First-principles data

Crystal	Space group	System	Functional	Remark	Substitution energy [eV]
Ga2Al2PAs3	Amm2, orthorhombic	substitutional indium on the aluminum site (next to 2 As and 2 P), 1/8 substitution	GGA-PBEsol	-	0.60
Ba2Y2Ge2O	I4/mmm	S substituting for O, 1 in 5	GGA-PBEsol	-	2.86
HfNb2Cr2N5	R3m, rhombohedral	substitutional molybdenum on the chromium site (site 1 of 2), 1/8 substitution	r²SCAN	doubtful: the cells may differ in a second way, such as a distortion that only some of them made, so their differences needn't come from the stated change	0.22
V2Mo2Ge3Si5	Amm2, orthorhombic	substitutional manganese on the vanadium site (next to 3 Ge and 7 Si), 1/6 substitution	HSE	-	2.20
Ga3AlAs3Sb	R3m, rhombohedral	substitutional phosphorus on the arsenic site (site 2 of 3), 1/12 substitution	MS1	doubtful: the cell isn't fully relaxed	0.01
L12 CoPt3	-	substitutional beryllium on the cobalt site, 1/8 substitution	GGA-PBEsol	-	-0.91
KB6	Pm-3m, cubic	substitutional chlorine on the boron site, 1/24 substitution	r²SCAN	-	0.93
Cu2FeSiS4	Pmn21	Ge substituting for Si, 1 in 4	HSE	doubtful: it includes the strain energy of another functional's geometry	0.97
CaLa3Se4	Cmmm, orthorhombic	substitutional phosphorus on the selenium site (next to 2 Ca and 4 La), 1/16 substitution	DFT-LDA	doubtful: it includes the strain energy of another functional's geometry	0.71
Cu2O	Pn-3m, cubic	substitutional antimony on the copper site, 1/16 substitution	HSE	doubtful: it includes the strain energy of another functional's geometry	1.58
CaCu4In	F-43m, cubic	substitutional strontium on the calcium site, 1/4 substitution	TM	doubtful: it includes the strain energy of another functional's geometry	0.67
Zr2MoB6	P6/mmm, hexagonal	substitutional scandium on the zirconium site, 1/12 substitution	MACE-MPA-0 (machine-learned potential)	-	-0.27